First-principles data

[ωB97M-V/SMD//B3LYP-D4] the aqueous cleavage of the Si-Si bond of Si(OH)-Si across the dimer of a nine-atom cage cut from Si(100) and capped with H (a cluster model of silicon) by F⁻, 3 further explicit waters, etchant at 1 mol/L, associative path (remark: this method missed its lab check): Gibbs energy barrier at 25 °C (largest rise from the reactants or any minimum reached first) = 36.3 kJ/mol, log10 of the Eyring rate per bond in s⁻¹ (25 °C, 1 mol/L of etchant) = 6.4, log10 of the second-order Eyring rate constant per bond in L mol⁻¹ s⁻¹ (25 °C, dilute limit) = 6.4
[rev-vdW-DF2] otherwise H-covered Si(110), band of the rock of GeH3 bonded to Ge (mixed with the motion of the slab's own bonds; one mode per cell) at the reacting site after the step Ge2H6(g) → Ge2H5* + H* (at two bonded surface atoms (bare Si and bare Si)), 1.3 nm² cell (remark: the product may have lower forms): harmonic wavenumber = 437 cm-1
[r2SCAN+rVV10] short-circuited metal-ferroelectric-metal capacitor of P4mm PbZr0.5Ti0.5O3(001) with LaO-terminated LaNiO3(001) as the metal, 17 cation planes thick, ending in (Zr,Ti)O2, ordered alloy, cubic perovskite LaNiO3 strained to fit the film, abrupt single-domain model, at the interface that the polarization points toward (remark: not checked against measurements; the electrode is strained by up to 5.1%): distance from the film's outermost cations to the electrode's first plane = 2.19 Å, buckling of the electrode's first plane = 0.69 Å, Bader charge of the nearer half of the electrode = -0.25 e/nm², mean Bader charge of the film's outermost O = -1.32 e, greatest height of the film's O beyond its outermost cations = -0.25 Å
[r2SCAN+rVV10] pristine Mo(110), surface Mo atom (bonded to 10 Mo, and to 2 O of the adsorbate; 0.1 Å above the adsorbate-free surface's top heavy atom) beside intact adsorbed SO2, coverage 0.89 per nm² (remark: at best metastable, as a reacted form is lower): shortest bond length Mo-Mo = 2.71 Å, longest bond length Mo-Mo = 3.25 Å, bond length Mo-O (to the adsorbate) = 2.28 Å
[HSE06] wurtzite GaN [P63mc], O(N)–H(i) pair, net spin 1 μB at charge +1 and 0 μB at charge 0, in a metastable form at charge 0 (remark: one charge is never the lowest (negative U); the pair isn't bound at some charges; such values missed their lab check): relaxation energy (charge +1, from the geometry of charge 0) = 1.00 eV, Huang Rhys factor (charge +1, from the geometry of charge 0) = 23, effective phonon energy (charge +1, along the +1/0 configuration coordinate) = 39 meV, relaxation energy (charge 0, from the geometry of charge +1) = 0.59 eV, Huang Rhys factor (charge 0, from the geometry of charge +1) = 16, effective phonon energy (charge 0, along the +1/0 configuration coordinate) = 31 meV
[ωB97M-V/C-PCM//B3LYP-D4] aqueous cleavage of the Si-O bond of Si(OSiH3)2(O⁻)-OSiH3 (a cluster model of SiO2 in an alkali) by water, 3 further explicit waters, in pure water, associative path (remark: this method missed its lab check): Gibbs energy of the reactant complex relative to the separated reactants (25 °C) = -26.1 kJ/mol, Gibbs energy of the first transition state relative to the separated reactants (Si-O forms and H transfer, 25 °C) = 40.2 kJ/mol, Gibbs energy of the intermediate relative to the separated reactants (adduct, 25 °C) = -7.1 kJ/mol, Gibbs energy of the second transition state relative to the separated reactants (Si-O breaks, 25 °C) = 21.8 kJ/mol, Gibbs energy of the product complex relative to the separated reactants (25 °C) = -17.2 kJ/mol
[r2SCAN on r2SCAN+rVV10 geometries] pristine Co(0001), C atom (bonded to O and W; one of 3 alike) of intact adsorbed W(CO)6, coverage 1.19 per nm² (remark: at best metastable, as a reacted form is lower): Bader charge of C (ground state) = 0.88 e, Bader charge of C (with the core hole, counting its charge) = 0.22 e, adsorbate's gain of Bader electrons with the core hole (which overstates the charge transfer) = 0.91
[binary-encounter-Bethe (BEB) theory on G0W0 levels//ωB97X-D3(BJ)] gaseous Ru(PF3)2, name: bis(trifluorophosphine)ruthenium (remark: not checked against measurements; a ground state's spin is unsure): total electron-impact ionization cross section at 8 eV = 0.0286 Å², total electron-impact ionization cross section at 10 eV = 0.442 Å², total electron-impact ionization cross section at 12 eV = 1.33 Å², total electron-impact ionization cross section at 15 eV = 2.68 Å², total electron-impact ionization cross section at 20 eV = 5.61 Å², total electron-impact ionization cross section at 30 eV = 11.0 Å²
[HSE06+D3(BJ)] near-interface V_O, amorphous HfO2 on 1L MoS2, 1.1 Å into the amorphous HfO2 from interface 1, at a site bonded to 2 Hf (remark: one site in one model; one charge is only metastable; the defect moves or rebonds away from this site; includes a wider rearrangement of the stack; not converged with the cell's size; a lower structure may be missing; this method missed its lab check; includes rebonding): mass-weighted displacement ΔQ between the charge states (+2/0) = 18.8 amu^½ Å
[r2SCAN+rVV10//rev-vdW-DF2] dissociation of adsorbed CH3CH(CH3)OH into CH3C(CH3)OH* and H* on Ru(0001) bearing 1.3 hexafluoroacetylacetonate per nm², 1.59 nm² cell, hfac: hexafluoroacetylacetonate (remark: the same calculation in rev-vdW-DF2 missed its lab check on clean surfaces' barriers; any barrier to entering the layer is left out): energy of the transition state relative to the gas-phase reactant = -0.70 eV
[HSE06] fully strained Si0.5Ge0.5 epilayer on (001)-oriented silicon, Ge atom (bonded to 1 Si at 2.40 Å and 2 Ge at 2.46 to 2.51 Å; 3.5 Å from the defect's centre; 3.2 Å into the Si0.5Ge0.5 from the interface) at a Ge vacancy (charge -2; 0.7 Å into the Si0.5Ge0.5 from the interface) in a stack (remark: one small model of the interface): intrinsic-atomic-orbital (IAO) charge of Ge (ground state) = -0.15 e
[PBEsol ΔSCF on r2SCAN+rVV10 geometries] (001)-oriented monoclinic HfO2 after surface hydroxylation (7.6 × 10¹⁴ OH/cm² in bridging sites), surface Hf atom (bonded to 6 O, and to N of the adsorbate; 1.2 Å below the adsorbate-free surface's top heavy atom) beside intact adsorbed NF3, coverage 0.95 per nm² (remark: its lab check passed, but had no case like this; its calibration, in a metal, may not carry over; at best metastable, as a reacted form is lower; less sure for a transition metal in a compound): core-level Hf 4f7/2 binding energy (from the vacuum level of the adsorbate-free surface, calibrated to one measured line) = 21.04 eV
[PBEsol on r2SCAN geometries] V atom occupying an Ir site in amorphous Ir45Ta55, mean over sites (remark: the same calculation in r2SCAN missed its lab check; a learned potential made the glass; some hops end in hardly any well; only 2 sites gave a value; sites were chosen for an easy hop of the host's atom): activation energy of the vacancy hop relative to Ir's own (barrier difference less binding) = 0.15 eV
[HSE06] HfZrO4 [Pc], interstitial N, net spin 0 μB at charge +3 and 1 μB at charge +2, in a metastable form at charge +3 (remark: other motions may carry the capture; such barriers missed their lab check, and real ones can be far lower): Marcus capture barrier (electron capture at charge +3) = 1.60 eV
[HSE06 on r2SCAN geometries] amorphous In-Ga oxide (In:Ga = 2:1), O atom (bonded to 3 In; 2.56 Å from the defect) at an O vacancy with one H 4.3 Å away (charge -1; as H on metal; the missing O was bonded to 2 In and 1 Ga; the metals nearest to the vacant site are In at 1.8 Å, In at 2.0 Å, In at 2.2 Å, In at 2.3 Å and In at 3.8 Å) (remark: such values missed their lab check; a learned potential made the glass; it may ionize in a larger cell; metals trap two of the electrons, and in HSE06 such forms are almost never as stable as charge +1): quadrupole coupling C_Q of ¹⁷O = -3.14 MHz
[rev-vdW-DF2] splitting of Ir(acac)2 adsorbed on Ir(100) into surface-bound Ir(CH3C(O)CHC(CH2)O)(acac) and one H adatom, acac: acetylacetonate (remark: this method puts whole depositions too far uphill): reaction energy (each species adsorbed separately) = -0.65 eV
[HSE06] indium dangling bond with two P neighbours and one O neighbour plus an added F atom, near a HfO2/InP(001) (In-terminated) interface, 1.0 Å into the InP from interface 2, the lower cation-terminated (001) face of InP against HfO2 (remark: one site in one model; the carrier is trapped on other atoms nearby; the site was built around H, so may be tight; a lower structure may be missing; not checked against measurements): binding energy (positive if bound) relative to a free F atom (charge 0 before and after) = 4.90 eV
[LAK with a full core hole on r2SCAN geometries] amorphous InGaO_x (In/Ga = 1/5), O atom (neighbours Ga at 1.89 Å (which has 4 O), Ga at 1.90 Å (4 O), Ga at 2.02 Å (4 O); 1.98 Å from the defect) at an O vacancy (charge 0; the missing O was bonded to 3 Ga; nearest metals Ga at 1.5 Å, Ga at 1.7 Å, Ga at 1.9 Å, Ga at 3.6 Å and Ga at 3.6 Å), 1 eV broadening, energy scale calibrated to ZnO's measured peak (remark: such values missed their lab check; a learned potential made the glass): peak energy of the O K-edge absorption (5th of 5 peaks) = 541.7 eV
[r2SCAN+rVV10] α-cristobalite SiO2(101) with a single-silanol density of 4.9 nm⁻², band of the bend of OH bonded to B and Hf (mixed with the bend of OH bonded to Hf and Si; the lower in wavenumber of 2 such; one mode per cell) at the reacting site after the step B-O-H* + HfCl4 → B-O-HfCl3* + HCl (earlier: BCl3 binds at O-H and loses Cl as HCl, then H2O replaces the grafted group's Cl with OH, releasing HCl (twice)), 1.6 nm² cell (remark: the product may have lower forms): share of the named motion in the band = 63 %
[PBEsol on r2SCAN+rVV10 geometries] (110) rs-MgO/rs-ZnO SL, 2 and 2 cation planes in turn, stress-free, space group Pmmn, pseudocubic axes a ≤ b (remark: not checked against measurements): mean Born effective charge of O along a = -2.16 e, mean Born effective charge of O along b = -2.16 e, mean Born effective charge of O along c = -2.18 e
[harmonic transition-state theory on r2SCAN+rVV10//rev-vdW-DF2] the reaction CH2NH2* → CH2NH* + H* on Si-terminated Mo5Si3(110) (remark: the same calculation in rev-vdW-DF2 missed its lab check on barriers): log10 of the forward rate constant in s⁻¹ (200 °C) = 2.8, log10 of the forward rate constant in s⁻¹ (300 °C) = 4.5, log10 of the forward rate constant in s⁻¹ (400 °C) = 5.6, log10 of the backward rate constant in s⁻¹ (300 °C, per site at unit coverages) = -2.3
[r2SCAN] cubic CdTe [F-43m], aluminum on the cadmium sublattice at the Te-core 30° Shockley partial dislocation, Burgers vector 1/6⟨112⟩, line along ⟨110⟩, glide plane (111), lowest core structure found, one defect per 18.5 Å of line: distance from Al to its nearest atom (at the core, charge +1) = 2.59 Å, Löwdin charge of Al (at the core, charge +1) = 0.23 e, distance of its best site from the core's centre (charge +1) = 3.7 Å, excess Voronoi volume of its best site in the clean core (charge +1) = -1.9 %
[HSE06] cubic Zn4SeS3 [P-43m], Al(i) center, an ordered alloy, with the pure elements as reservoirs (remark: a lower state may be missing; not checked against measurements): formation energy with Fermi level in mid gap = 2.46 eV, most stable charge with Fermi level in mid gap = 3 e, formation energy with Fermi level at valence band top (charge +3) = -2.10 eV, formation energy with Fermi level at valence band top (charge -1) = 7.22 eV
[transition-state theory with Eckart tunneling on ωB97M-V//ωB97X-D3(BJ)] SiHCl3 + CH3SH → SiCl3SCH3 + H2 (gas-phase protonolysis) (remark: this method missed its lab check on rates): log10 of the reaction probability per collision (100 °C, high-pressure limit) = -30.3, log10 of the reaction probability per collision (200 °C, high-pressure limit) = -25.2, log10 of the reaction probability per collision (300 °C, high-pressure limit) = -21.7, log10 of the reaction probability per collision (400 °C, high-pressure limit) = -19.2
[rev-vdW-DF2//r2SCAN+rVV10] otherwise clean Si0.5Ge0.5(001)-2×1, strained to the lattice of Si (−2.0%), reaction SnH3* → SnH2* + H* (decomposition of an adsorbed fragment; the group's H moves to a surface Si atom that is three or more bonds from its site, and its Sn atom bonds to a surface Si atom that is two bonds from its site) at the two atoms of one dimer (Si-SnH3 and Si-H), 2.36 nm² cell (remark: not checked against measurements; a state with two lone dangling bonds may have a lower, spin-polarized form; one random arrangement of the alloy): reaction energy = -0.78 eV
[HSE06] vacant As site close to the coherent, pseudomorphic In0.5Al0.5As/In0.5Ga0.5As(001) interface, 8.1 Å into the In0.5Al0.5As from interface 2, at a site bonded to 2 Al + 2 In (remark: one site in one model): net spin moment (charge state 0) = 1 μB, shortest distance across the vacancy, In-In (charge state 0) = 3.05 Å, largest Hirshfeld spin of one atom, on Al (charge state 0) = 0.28 μB
[rev-vdW-DF2] the reaction SiH2Cl2* → SiHCl2* + H* on Si-terminated NbSi2(10-12) precovered with 9.1 Cl per nm², 1.53 nm² cell (remark: this method missed its lab check on clean surfaces' barriers; the layer has a lower arrangement that the search missed; the surface itself rearranges; counts from the reactant's rearranged layer; the top may be too high, as its layer is in a higher form than the reactant's; the search may have missed a lower arrangement of the layer; may include a further rebuilding of the surface; the barrier may be far too high, as the top wasn't joined to the reactant; any barrier to entering the layer is left out; no saddle, as the path falls straight to the products): energy of the proposed path's top relative to the gas-phase reactant = 0.98 eV
[DD-RSH-CAM] wurtzite BeO, Rh(Be) center: distance from the Rh atom to its nearest neighbour, O (charge 0) = 2.01 Å, displacement of the Rh atom from the lattice site (charge 0) = 0.02 Å, distance from the Rh atom to its nearest neighbour, O (charge -1) = 2.07 Å, displacement of the Rh atom from the lattice site (charge -1) = 0.12 Å, distance from the Rh atom to its nearest neighbour, O (charge -2) = 2.06 Å, displacement of the Rh atom from the lattice site (charge -2) = 0.24 Å
[r2SCAN] ZrSi2 [Cmcm], dissolved Ir, rich limits set by the pure elements or spontaneous vacancies, ignoring other compounds (remark: this method missed its lab check): equilibrium activation energy of diffusion by Si vacancies, from its most stable site (Zr-rich) = 1.94 eV, equilibrium activation energy of diffusion by Si vacancies, from its most stable site (Si-rich) = 3.52 eV
[r2SCAN] α-Ge, Pd(Ge) center, at the measured lattice, charge 0 (remark: the ground state's spin is unsure): Bader charge of Ge (one atom 2.4 Å from the defect's centre, the 3rd highest in value of 3 sorts there) = 0.02 e, Bader charge of Ge (one atom 2.4 Å from the defect's centre, the 2nd highest in value of 3 sorts there) = 0.11 e, Bader charge of Ge (mean over 2 atoms 2.4 Å from the defect's centre, the highest in value of 3 sorts there) = 0.18 e, Bader charge of Ge (mean over 3 atoms 3.8 Å from the defect's centre) = 0.00 e, Bader charge of Ge (mean over 2 atoms 3.9 Å from the defect's centre) = 0.00 e, Bader charge of Ge (mean over 2 atoms 4.0 Å from the defect's centre) = -0.01 e
[HSE06] near-interface O vacancy with added NH, for a-Al2O3 on a-InGaZnO4, 0.2 Å into the amorphous InGaZnO4 from interface 1 (remark: one site in one model; a lower structure may be missing; the passivant doesn't stay bonded at the defect; includes a wider rearrangement of the stack; an unsure charge correction; not checked against measurements): binding energy (positive if bound) relative to a free NH radical (Fermi level at the VBM of amorphous InGaZnO4) = 9.14 eV, binding energy (positive if bound) relative to a free NH radical (Fermi level at mid-gap of amorphous InGaZnO4) = 3.90 eV
[rev-vdW-DF2] bare Rh(111) surface, band of the O-H stretch of OH bonded to three Rh (one mode per cell) at the reacting site after the step H2O → OH* + H* (H2O dissociates at a bond to H), 1.0 nm² cell (remark: not checked against measurements; the product may have lower forms): infrared intensity (per cell, field normal to the surface) = 40 km/mol